Calculated properties

PBEsol on r2SCAN geometries gives Bi migration by the vacancy mechanism in ZrB2 [P6/mmm] (on Zr's site, paired with a vacancy of Zr) (remark: not checked against measurements; an upper bound; activation energies built on it missed their lab check) an in-plane migration barrier, (001) plane of 5.50 eV, an upper limit on the migration energy for diffusion in all three dimensions of 8.55 eV and a highest transition-state energy among the impurity hops, referenced to the ground-state impurity–vacancy complex of 1.21 eV.
PBEsol gives a single W vacancy on WSi2(103) (C11b phase, Si/W termination) (unreconstructed surface) (remark: the same calculation in r2SCAN missed its lab check on pure metals' adatoms; a lower path may exist; may not be converged with the cell's size; uses lower magnetic states in which it wasn't relaxed; this ideal face wouldn't be stable in equilibrium) a hopping barrier along [010] of 2.95 eV.
optB86b-vdW on r2SCAN geometries predicts that K migration by the vacancy mechanism in NbN [P-6m2] (on Nb's site, paired with a vacancy of Nb) (remark: not checked against measurements; a structure wasn't relaxed in its final electronic state; activation energies built on it missed their lab check) has an in-plane migration barrier, (001) plane of 3.06 eV, an upper limit on the migration energy for diffusion in all three dimensions of 3.39 eV and a highest transition-state energy among the impurity hops, referenced to the ground-state impurity–vacancy complex of 0.36 eV.
optB86b-vdW on r2SCAN geometries gives gallium hopping between interstitial positions in trigonal niobium nitride Nb2N [P-31m, trigonal] (remark: not checked against measurements) an in-plane migration barrier, (001) plane of 1.60 eV, an activation energy for migration in three dimensions of 3.11 eV, a solution energy at the highest saddle point, relative to bulk Ga of 5.97 eV, a ΔE (true interstitial − most stable form, on a host atom's site) of 0.40 eV and an E_m for the direct interstitial mechanism, solute never residing on a host site of 1.20 eV.
PBEsol gives diffusion of the pair of substitutional S and a vacancy on Si sites along the (111) twin boundary in MnP-type NiSi (remark: not checked against measurements; a lower path may exist) a migration barrier E_m, [1-10] direction of 2.62 eV, an E_m in the plane, perpendicular to [1-10] of 2.62 eV, a lowest activation energy for migration along the boundary minus that in the bulk of 1.06 eV and a migration barrier in the easiest direction minus the bulk's, plus the segregation energy of -0.09 eV.
RPBE on r2SCAN geometries gives tantalum diffusing by the vacancy mechanism in cubic niobium carbide NbC [Fm-3m, cubic] (substitutional on the Nb site, paired with V_Nb) (remark: not checked against measurements; the ideal crystal is unstable in this method; activation energies built on it missed their lab check) an activation energy for migration in three dimensions of 5.06 eV and a highest transition-state energy among the impurity hops, referenced to the ground-state impurity–vacancy complex of 5.06 eV.
optB86b-vdW on r2SCAN geometries predicts that Cr migration by the interstitial mechanism in Ti5Si3 [P63/mcm] (remark: not checked against measurements; too small to resolve in some methods) has an activation energy for migration in the [001] direction of 0.08 eV and an activation energy for migration in three dimensions of 2.10 eV.
PBEsol gives diffusion of the pair of substitutional Mn and a vacancy on Si sites along the Σ11 (113)[1-10] symmetric tilt grain boundary in fluorite NiSi2 (remark: not checked against measurements) a migration barrier E_m, [1-10] direction of 1.58 eV, a migration barrier E_m, [33-2] direction of 1.98 eV, a lowest activation energy for migration along the boundary minus that in the bulk of 0.30 eV and a migration barrier in the easiest direction minus the bulk's, plus the segregation energy of -0.35 eV.
PBEsol on r2SCAN geometries gives manganese hopping between interstitial positions in tetragonal iridium oxide IrO2 [P4_2/mnm, tetragonal] (remark: not checked against measurements) an activation energy for migration in the [001] direction of 0.34 eV, an activation energy for migration in three dimensions of 1.95 eV and a solution energy at the highest saddle point, relative to bulk Mn of 2.10 eV.
RPBE gives diffusion of the pair of substitutional Al and a vacancy on Ti sites along the Σ5 (001) twist grain boundary in rock-salt TiN (remark: not checked against measurements) a migration barrier E_m, [310] direction of 1.95 eV, a migration barrier E_m, [-130] direction of 1.95 eV, a lowest activation energy for migration along the boundary minus that in the bulk of -1.53 eV and a migration barrier in the easiest direction minus the bulk's, plus the segregation energy of -2.67 eV.
optB86b-vdW on r2SCAN geometries predicts that copper hopping between interstitial positions in orthorhombic zirconium silicide ZrSi2 [Cmcm, orthorhombic] (unit cell chosen so that c < a < b) (remark: not checked against measurements) has an in-plane migration barrier, (010) plane of 2.23 eV, an upper limit on the migration energy for diffusion in all three dimensions of 3.95 eV and a solution energy at the highest saddle point, relative to bulk Cu of 2.97 eV.
r²SCAN gives silver hopping between interstitial positions in m-ZrO2 (path: the lowest for long-range travel, charge +2) (remark: not checked against measurements) a diffusion energy barrier of 2.68 eV.
RPBE on r2SCAN geometries gives Ta migration by the vacancy mechanism in V2AlC [P63/mmc] (on Al's site, paired with a vacancy of Al) (remark: not checked against measurements; activation energies built on it missed their lab check) an in-plane migration barrier, (001) plane of 1.18 eV and a highest transition-state energy among the impurity hops, referenced to the ground-state impurity–vacancy complex of 1.18 eV.
r²SCAN predicts that tin hopping between interstitial positions in orthorhombic molybdenum carbide Mo2C [Pbcn, orthorhombic] (setting with a shortest and b longest) (remark: not checked against measurements) has an activation energy for migration in the [001] direction of 0.87 eV, an activation energy for migration in three dimensions of 2.02 eV and a solution energy at the highest saddle point, relative to bulk Sn of 8.34 eV.
RPBE predicts that diffusion of the pair of substitutional Sb and a vacancy on Si sites along the (211) twin boundary in C11b MoSi2 (remark: not checked against measurements) has a migration barrier E_m, [1-20] direction of 2.00 eV, a migration barrier E_m, [21-5] direction of 2.00 eV and a lowest activation energy for migration along the boundary minus that in the bulk of 1.11 eV.
PBEsol on r2SCAN geometries predicts that yttrium diffusing by the vacancy mechanism in hexagonal molybdenum phosphide MoP [P-6m2, hexagonal] (substitutional on the Mo site, paired with V_Mo) (remark: not checked against measurements; a structure wasn't relaxed in its final electronic state; activation energies built on it missed their lab check) has an in-plane migration barrier, (001) plane of 4.13 eV, an upper limit on the migration energy for diffusion in all three dimensions of 5.70 eV and a highest transition-state energy among the impurity hops, referenced to the ground-state impurity–vacancy complex of 2.06 eV.
RPBE predicts that diffusion of the pair of substitutional Ag and a vacancy on Ni sites in bulk CsCl-type NiAl (remark: not checked against measurements) has an energy barrier for migration of 2.33 eV.
optB86b-vdW on r2SCAN geometries predicts that Cr migration by the vacancy mechanism in AuAl2 [Fm-3m] (on Al's site, paired with a vacancy of Al) (remark: not checked against measurements; activation energies built on it missed their lab check) has an activation energy for migration in three dimensions of 1.04 eV and a highest transition-state energy among the impurity hops, referenced to the ground-state impurity–vacancy complex of 1.08 eV.
PBEsol predicts that diffusion of the pair of substitutional Cl and a vacancy on Al sites in bulk CsCl-type IrAl (remark: not checked against measurements) has an energy barrier for migration of 2.31 eV.
RPBE gives the Nb adatom on Si-terminated C40 NbSi2(10-12) (ideal cut, lowest-energy termination) (remark: the same calculation in r2SCAN missed its lab check on pure metals' adatoms; its lowest form is Nb on Si's site plus Si adatom; a lower path may exist; uses lower magnetic states in which it wasn't relaxed; this ideal face wouldn't be stable in equilibrium) a hopping barrier along [010] of 1.36 eV, a diffusion activation energy Q = E_f + E_m along [010], stoichiometric crystal at 300 °C of 2.66 eV, a saddle-point energy for hopping along [010], referenced to the unreconstructed defect of 1.25 eV, an E_m (⊥ [010]) of 2.40 eV, an Arrhenius activation energy for diffusion (formation + migration) at right angles to [010], stoichiometric material at 300 °C of 3.71 eV and a relative saddle energy (path ⊥ [010], unreconstructed defect taken as zero) of 2.29 eV.
r²SCAN predicts that Sn migration by the interstitial mechanism in Ti2AlN [P63/mmc] (remark: not checked against measurements) has an in-plane migration barrier, (001) plane of 1.24 eV, an upper limit on the migration energy for diffusion in all three dimensions of 12.98 eV and a solution energy at the highest saddle point, relative to bulk Sn of 3.40 eV.
r²SCAN predicts that germanium hopping between interstitial positions in hexagonal Ti3SiC2 [P6_3/mmc, hexagonal] (remark: not checked against measurements) has an in-plane migration barrier, (001) plane of 0.56 eV, an upper limit on the migration energy for diffusion in all three dimensions of 9.66 eV and a solution energy at the highest saddle point, relative to bulk Ge of 1.58 eV.
PBEsol on r2SCAN geometries gives lanthanum diffusing by the vacancy mechanism in cubic Mo [Im-3m, cubic] (substitutional on the Mo site, paired with V_Mo) (remark: not checked against measurements) an activation energy for migration in three dimensions of 2.24 eV, a highest transition-state energy among the impurity hops, referenced to the ground-state impurity–vacancy complex of 2.24 eV and a solute–vacancy binding energy (positive = attractive) of 1.31 eV.
PBEsol gives diffusion of the pair of substitutional S and a vacancy on Cu sites along the (101)[010] symmetric tilt grain boundary in θ-CuAl2 (remark: not checked against measurements; the defect's lowest form includes an antisite, and might come apart; a path might leave an antisite behind; a lower structure of the clean boundary exists; a lower path may exist) a migration barrier E_m, [010] direction of 1.66 eV, a migration barrier E_m, [-101] direction of 1.66 eV, a lowest activation energy for migration along the boundary minus that in the bulk of 0.47 eV and a migration barrier in the easiest direction minus the bulk's, plus the segregation energy of -0.14 eV.